Crystal; Space group; Functional; Elastic stiffness coefficient c33 [GPa]; Elastic stiffness coefficient c44 [GPa]; Poisson's ratio (Voigt–Reuss–Hill average); Longitudinal sound velocity v_l (polycrystalline) [km/s]; Polycrystalline transverse sound velocity [km/s]; θ_D from the mean sound velocity [K]
ordered ZnS0.25Te0.75; P3m1; optB88-vdW; 97.13; 18.76; 0.299; 3.887; 2.082; 229.3